Calculated properties

TiW3 (space group Fm-3m), interstitial Be by r2SCAN meta-GGA => binding energy of one added Be atom -3.38 eV, volume that one added Be atom takes up 11.0 Å³, change of the cell's net moment with one Be atom added 0.00 μB
lithium yttrium tungstate (space group P2/c, #13) by DD-r²SCANH with spin-orbit coupling => computed band gap 6.13 eV